When a substitutional Al impurity at the Hf site in ordered Hf0.5Zr0.5O2 (No. 7) (N↑ − N↓ equivalent to 1 μB at q = 0 and 0 μB at q = -1) is calculated with DFT-r2SCAN (remark: the same atoms are lower as another defect; this method missed its lab check), the (0/−) defect level above the top of the valence band is 0.39 eV and the (0/−) defect level below the bottom of the conduction band is 4.08 eV. When a substitutional F impurity at the C site paired with a substitutional vanadium impurity at the Si site in 4H-silicon carbide (4H polytype, charge +1, spin 3/2, on the hexagonal site of C and the quasi-cubic site of Si, about C1 symmetry, nucleus: Si with 4 C at 1.86 to 1.89 Å, 3.12 Å from the atom with the most spin) is calculated with r²SCAN on HSE06 geometries (remark: this charge is never the stable one; a state with opposed spins is lower; the ground state is unsure), the net unpaired spin inside the atomic Voronoi polyhedron is 0.018 electrons. We ran a mean-field microkinetic model on rev-vdW-DF2 (worse than guessing on published processes) on thermal ALD of Ru on Ru(0001) from Ru(chd)(CO)3, then NH3 (doses: 10 Pa for 2 s then 100 Pa for 10 s, with 5 s purges, chd: 1,3-cyclohexadiene) (remark: this model missed its lab check; the model has no sink for the precursor's carbon, so any that stays limits growth; by-products leave only because the model's crowding weakens their binding; unlimited, CVD-like growth from an endless supply of gas, with solid C favoured) and found that its net GPC (Ru, 300 °C) is 40000 atoms/nm². We ran rev-vdW-DF2//r²SCAN+rVV10 on the etch step (*Si)Si(OH)3 + H(g) → *Si• + SiH(OH)3(g) (H• breaking the last Si-Si back bond) on slab of Si(111) whose top-layer atoms are each capped with one H (computational cell spanning 1.15 nm² in the surface plane) (remark: r2SCAN+rVV10 missed its lab check on barriers; a lower path may exist; a state is metallic, and so sensitive to the k-mesh; semilocal DFT tends to lower or remove radicals' barriers) and found that its barrier height relative to the separated reactants is 0.21 eV. We ran transition-state theory with Eckart tunneling on ωB97M-V//ωB97X-D3(BJ) on the gas-phase ligand exchange NiHCl + SiH4 → NiH2 + SiH3Cl (remark: not checked against measurements) and found that its log10(k_∞/cm³ molecule⁻¹ s⁻¹) at 100 °C is -20.1, its log10(k_∞/cm³ molecule⁻¹ s⁻¹) at 200 °C is -18.4, its log10(k_∞/cm³ molecule⁻¹ s⁻¹) at 300 °C is -17.3 and its log10(k_∞/cm³ molecule⁻¹ s⁻¹) at 400 °C is -16.5. When a substitutional Bi impurity at the Mo site in 2H-molybdenum diselenide (No. 194) is calculated with G0W0@r²SCAN + r²SCAN+rVV10 relaxation energies (remark: not converged with the cell's size; spin-orbit coupling matters here, and is left out; a charge may not be stable; not checked against measurements), the (−/2−) defect level above the top of the valence band is 1.15 eV. We ran HSE06 + one-dimensional multiphonon theory on a B antisite on the N site in cubic boron nitride (N↑ − N↓ equivalent to 0 μB at q = +2 and 1 μB at q = +1) (remark: the spin is unsure; such values missed their lab check badly, and real capture can be far faster) and found that its direct multiphonon-emission cross section for valence-band hole capture at 300 K, q = +1 is 2.7e-18 cm², its direct multiphonon-emission cross section for valence-band hole capture at 150 K, q = +1 is 3.1e-19 cm², its direct multiphonon-emission cross section for valence-band hole capture at 450 K, q = +1 is 7.3e-18 cm², its C_p (300 K, direct multiphonon capture, defect charge q = +1 before capture) is 3.1e-11 cm³/s and its activation energy of the hole capture cross section near 300 K for charge state +1 is 0.07 eV. We ran rev-vdW-DF2 on the reaction NH3* + O* → NH2* + OH* on Al-terminated NiAl(100) (remark: this method missed its lab check; a lower minimum lies just before the saddle) and found that its activation barrier with respect to the separately adsorbed reactants is 0.00 eV. When S on O's site next to interstitial F in alpha-quartz SiO2 (P3221) (charge 0, spin 1/2, about C1 symmetry, nucleus: O with 2 Si at 1.61 to 1.62 Å, 2.89 Å from the atom with the most spin) is calculated with PBEsol on HSE06 geometries, the ¹⁷O Fermi contact term is -7.82 MHz, the electron–nuclear dipolar coupling constant T for ¹⁷O (A∥ = A_iso + 2T) is -6.97 MHz, the ¹⁷O C_Q is -4.62 MHz and the net unpaired spin inside the atomic Voronoi polyhedron is 0.044 electrons. We ran r²SCAN with a full core hole on an O atom (neighbours Ga at 1.82 Å (which has 4 O), Ga at 1.94 Å (5 O), Ga at 1.98 Å (6 O); 2.28 Å from the defect) at an O vacancy (charge +2; the missing O was bonded to 3 Ga; nearest metals Ga at 2.1 Å, Ga at 2.1 Å, Ga at 2.2 Å, Ga at 3.1 Å and Ga at 3.1 Å) in Ga2O3 (amorphous) (remark: such values missed their lab check; a learned potential made the glass) and found that its oxygen K-edge absorption threshold shift ΔE relative to the same atom in the absence of the defect is -0.16 eV and its defect-induced shift of the same atom's O K-edge absorption centroid is -0.26 eV. We ran r²SCAN with half a core hole on an O atom (neighbours Zn at 1.92 Å (which has 4 O), Zn at 1.97 Å (4 O), Ga at 2.03 Å (5 O), In at 2.23 Å (6 O)) in amorphous In-Ga-Zn-O (In:Ga:Zn = 1:3:6) (quenched sample no. 5, free of defects, convolved with a 1 eV broadening function, energies calibrated on the observed peak of ZnO) (remark: such values missed their lab check; a learned potential made the glass) and found that its rising-edge energy at 0.25 Mb in the O K-edge absorption spectrum is 532.23 eV, its center of gravity of the O K-edge absorption from 528 to 548 eV is 538.89 eV and its E_peak of the O K-edge absorption (single peak) is 534.4 eV. We ran PBEsol at r²SCAN's lattice on a H interstitial in fluorite calcium fluoride (charge +1, D2h symmetry, local vibrational mode: the 3rd highest of 3, a bend or wag of H across its bonds to F and F) and found that its harmonic wavenumber is 990 cm-1.